Computed values

Within r²SCAN, Al9Ag4Sr (space group I4/mcm) is found to have a real dielectric function ε1(633 nm) of -15 and an imaginary part of the dielectric function at 633 nm of 25.
Within r²SCAN, Cu2Pt2La3Si4 (space group Immm) is found to have a real dielectric function ε1(633 nm) of 1.3 and an imaginary part of the dielectric function at 633 nm of 11.
GaIrSc2 (space group P4/mmm) was studied in r²SCAN, where its real dielectric function ε1(633 nm) equals -1.9 and its imaginary part of the dielectric function at 633 nm equals 21.
In6YLa (space group P4/mmm) was studied in r²SCAN, where its real dielectric function ε1(633 nm) equals -19 and its imaginary part of the dielectric function at 633 nm equals 26.
ZnCu4Pd (space group C2/m) was studied in r²SCAN, where its real dielectric function ε1(633 nm) equals -11 and its imaginary part of the dielectric function at 633 nm equals 11.
Within r²SCAN, Sc6Ru5Al (space group Immm) is found to have a real dielectric function ε1(633 nm) of 1.5 and an imaginary part of the dielectric function at 633 nm of 14.
Within r²SCAN, YRh2Pt (space group R-3m) is found to have a real dielectric function ε1(633 nm) of -8.6 and an imaginary part of the dielectric function at 633 nm of 27.
Within r²SCAN, AgIrSc2C (space group P4/mmm) is found to have a real dielectric function ε1(633 nm) of 1.6 and an imaginary part of the dielectric function at 633 nm of 17.
Within r²SCAN, Sn2PdY (space group P4/nmm) is found to have a real dielectric function ε1(633 nm) of 4.8 and an imaginary part of the dielectric function at 633 nm of 19.
CuCoY2 (space group Amm2) was studied in r²SCAN, where its real dielectric function ε1(633 nm) equals -2.4 and its imaginary part of the dielectric function at 633 nm equals 19.
In3Pd2Sc (space group Pmc2_1) was studied in r²SCAN, where its real dielectric function ε1(633 nm) equals -8.7 and its imaginary part of the dielectric function at 633 nm equals 26.
InAg2Ba (space group R-3m) was studied in r²SCAN, where its real dielectric function ε1(633 nm) equals -7.3 and its imaginary part of the dielectric function at 633 nm equals 9.6.
Within r²SCAN+rVV10, ordered AgTe0.5Se0.25S1.25 (space group Amm2) is found to have a real dielectric function ε1(633 nm) of 6.7 and an imaginary part of the dielectric function at 633 nm of 9.8.
Within r²SCAN, BiPd4Sr (space group F-43m) is found to have a real dielectric function ε1(633 nm) of -12 and an imaginary part of the dielectric function at 633 nm of 20.
Sn2Ru3Sc3Si (space group P-62m) was studied in r²SCAN, where its real dielectric function ε1(633 nm) equals 6.4 and its imaginary part of the dielectric function at 633 nm equals 19.
PbCdYb2 (space group Fm-3m) was studied in r²SCAN, where its real dielectric function ε1(633 nm) equals -4.0 and its imaginary part of the dielectric function at 633 nm equals 17.